TiMo2 [P-3m1] by revTPSS → ΔHf -0.1 eV atom⁻¹
Mn3Al6C2 [I4/mmm] by r²SCAN → ΔHf -0.1 eV atom⁻¹
Li2SiO3 [C2/m] by r²SCAN → ΔHf -2.7 eV atom⁻¹; vs measured: Li2SiO3 (Cmc21): formation enthalpy = -1648.1 kJ/mol (298 K)
rhombohedral Pd3Tl2S2 [R-3m, no. 166] by r²SCAN → ΔHf -0.4 eV atom⁻¹
MnAl2O4 [Pnma] by r²SCAN+U → ΔHf -2.9 eV atom⁻¹; vs measured: MnAl2O4 (Fd-3m): formation enthalpy = -2100 kJ/mol, or -3.1098 eV/atom (298 K)
hexagonal NbOF [P63mc, no. 186] by r²SCAN+rVV10 → ΔHf -2.6 eV atom⁻¹
Bi2SnSe4 [R-3m] by HSE06+D3 → ΔHf -0.4 eV atom⁻¹
rhombohedral BiMgO3 [R3, no. 146] by r²SCANh → ΔHf -1.8 eV atom⁻¹
tetragonal Pd7Au2O10 [I41, no. 80] by r²SCAN → ΔHf -0.5 eV atom⁻¹
orthorhombic Tm3S4 [Cmmm, no. 65] by r²SCAN → ΔHf -2.4 eV atom⁻¹
tetragonal Be2Si3CN4 [I-4m2, no. 119] by HSE → ΔHf -1.1 eV atom⁻¹
ThMgAsN [P4/nmm] by r²SCAN → ΔHf -1.5 eV atom⁻¹